First-principles data

Within r²SCAN ΔSCF on r²SCAN+rVV10 geometries, a C atom (in C4H10In; bonded to 3 H and C; one of 2 alike) of reacted InEt3 (split into C4H10In (on O) and C2H5 (on In)) on bare amorphous InGaZnO4 (coverage 0.86 per nm²) (remark: not checked against measurements; one small patch, and a learned potential made the glass; other products may be lower) is found to have a core-level C 1s binding-energy shift (relative to C bonded to 3 H and C in gaseous InEt3) of 0.34 eV, an initial-state part of the C 1s shift (relative to C bonded to 3 H and C in gaseous InEt3) of 1.23 eV and a final-state (screening) part of the C 1s shift (relative to C bonded to 3 H and C in gaseous InEt3) of -0.89 eV.